{"formula": "molecular O₂ interstitial defect in amorphous InZnO (In/Zn = 1/3)", "case": "site beside a cavity, triplet O₂ when q = 0, metal-bonded through only one O, O–Zn bond length 2.30 Å", "xc": "DD-PBE0", "remark": "a learned potential made the glass; not checked against measurements, and a related check on crystals missed; one site in one model", "effective correlation energy U [eV]": 0.26}
{"formula": "an O vacancy near the interface of amorphous Al2O3 on amorphous SiO2", "case": "2.1 Å into the amorphous Al2O3 from interface 2, at a site bonded to 3 Al", "xc": "TASK", "remark": "one site in one model; includes a wider rearrangement of the stack; not converged with the cell's size; a lower structure may be missing; the same calculation in HSE06 missed its lab check", "effective Hubbard correlation energy U of the defect at charge +1 [eV]": -2.02}
{"formula": "an O vacancy near the interface of amorphous Al2O3 on amorphous InGaZnO4", "case": "1.4 Å into the amorphous Al2O3 from interface 2, at a site bonded to 3 Al", "xc": "HISS", "remark": "one site in one model; a nearby site is lower; a lower state of another sort isn't counted; not converged with the cell's size; a lower structure may be missing; the same calculation in HSE06 missed its lab check", "effective Hubbard correlation energy U of the defect at charge +1 [eV]": -1.84}
{"formula": "interstitial O in a-InGaZnO₄ cooled at a rate of 270 K ps⁻¹", "case": "at a site where it rests at charge 0 as a peroxide ion, with O bonded to Ga at 1.98 Å, Ga at 2.12 Å, and O bonded to In at 2.09 Å, In at 2.22 Å", "xc": "HISS", "remark": "a learned potential made the glass; not checked against measurements, and a related check on crystals missed; a single hole may be bound too weakly; one site in one model; a lower form of another sort isn't counted", "effective correlation energy U [eV]": -1.18}
{"formula": "N_O defect in a-In-Zn-O (In/Zn = 2/1)", "case": "O site, d(In–O) = 2.04, 2.05, 2.11 Å in the defect-free cell", "xc": "DFT (r2SCAN)", "remark": "a learned potential made the glass; not checked against measurements, and a related check on crystals missed; a single hole may be bound too weakly; one site in one model; includes a lasting rearrangement of the glass", "effective correlation energy U [eV]": 0.20}
{"formula": "O_i defect in amorphous In-Ga-Zn oxide, cation ratio In:Ga:Zn = 10:1:1", "case": "where, in charge state 0, a peroxide bond joins an O with 2.13 and 2.20 Å bonds to In and an O with 2.14, 2.29 and 2.47 Å bonds to In", "xc": "hybrid DFT (HSE06)", "remark": "a learned potential made the glass; not checked against measurements, and a related check on crystals missed; a single hole may be bound too weakly; one site in one model", "effective correlation energy U [eV]": -0.10}
{"formula": "N_O defect in a-In-Ga-Zn-O with a cation ratio of In:Ga:Zn = 2:1:1", "case": "parent site O, CN = 4: Zn (1.97 Å), In (2.16, 2.18, 2.26 Å)", "xc": "hybrid DFT (HSE06)", "remark": "a learned potential made the glass; not checked against measurements, and a related check on crystals missed; a single hole may be bound too weakly; one site in one model", "effective correlation energy U [eV]": 0.04}
{"formula": "oxygen vacancy near the a-ZrO₂/a-SiO₂ interface", "case": "site with 1 Si and 1 Zr neighbors in amorphous ZrO₂, 0.3 Å away from interface 1", "xc": "DFT (r2SCAN)", "remark": "one site in one model; a lower structure may be missing; the same calculation in HSE06 missed its lab check", "effective Hubbard correlation energy U of the defect at charge +1 [eV]": -1.49}